First-principles data

Q: What does r2SCAN give for an ordered alloy with Mn on 1 of 16 Mo sites in Mo in Im-3m (neutral Mo15Mn cell of symmetry Pm-3m) (remark: good to about 1 Å³)?
A: The ΔV per Mn atom vs. the undoped host is -1.8 Å³.